DFT results

According to DFT-PBEsol, CaFeRuGe₂ (space group I4̄m2, #119) has an isotropic aggregate V_S of 2.712 km/s and an elastic Debye temperature θ_D of 351.7 K. According to DFT-PBEsol, Ga₃BP₄ (space group P4̄m2, #115) has an isotropic aggregate V_S of 3.960 km/s and an elastic Debye temperature θ_D of 501.2 K. At the DFT (LDA) level, AlGaSe₅ (space group I4̄, #82) shows an isotropic aggregate V_S of 2.255 km/s and an elastic Debye temperature θ_D of 258.8 K. According to MACE-MPA-0 (machine-learned potential), Mg₂ZrSO₃ (space group Cm, #8) has an isotropic aggregate V_S of 3.428 km/s and an elastic Debye temperature θ_D of 458.4 K. According to PET-OMat-S (machine-learned potential), RbCsAg₂Au₂P₂ (space group C2, #5) has an isotropic aggregate V_S of 0.897 km/s and an elastic Debye temperature θ_D of 94.04 K. According to WC, Li₃ClI₂ (space group Imm2, #44) has an isotropic aggregate V_S of 1.246 km/s and an elastic Debye temperature θ_D of 138.3 K. According to DFT-PBEsol, Ca₃MgRh₄N₄ (space group I4̄2m, #121) has an isotropic aggregate V_S of 3.073 km/s and an elastic Debye temperature θ_D of 415.3 K. According to Stillinger-Weber (force field), Cd₃ZnHgSe₄Te (space group Cm, #8) has an isotropic aggregate V_S of 2.075 km/s and an elastic Debye temperature θ_D of 227.1 K. At the DFT-HSE06 level, KNa2POS3 (space group Cm) shows an isotropic aggregate V_S of 2.351 km/s and an elastic Debye temperature θ_D of 277.1 K. At the DFT-PBEsol level, Cd₂As₃P (space group C2, #5) shows an isotropic aggregate V_S of 1.990 km/s and an elastic Debye temperature θ_D of 229.7 K. At the DFT-r2SCAN level, wurtzite MgS (space group P63mc) (started as wurtzite) shows an isotropic aggregate V_S of 3.195 km/s and an elastic Debye temperature θ_D of 378.1 K. According to MACE-MPA-0 (machine-learned potential), Ba₄SiGe₃O₁₂ (space group P1, #1) has an isotropic aggregate V_S of 2.308 km/s and an elastic Debye temperature θ_D of 294.7 K. At the PET-OMat-S (machine-learned potential) level, Ta₃NbRu₆ (space group Amm2, #38) shows an isotropic aggregate V_S of 2.378 km/s and an elastic Debye temperature θ_D of 316.6 K. At the HISS level, Zn₃V₂O₈ (space group P1̄, #2) shows an isotropic aggregate V_S of 2.776 km/s and an elastic Debye temperature θ_D of 399.7 K. At the PET-MAD-S 1.6+D3(BJ) (machine-learned potential) level, AgCuGa₂TeS₃ (space group Cm, #8) shows an isotropic aggregate V_S of 2.231 km/s and an elastic Debye temperature θ_D of 267.7 K. At the DFT-PBEsol level, Co₃GeAl₂ (space group P4/mmm, #123) shows an isotropic aggregate V_S of 3.440 km/s and an elastic Debye temperature θ_D of 508.0 K.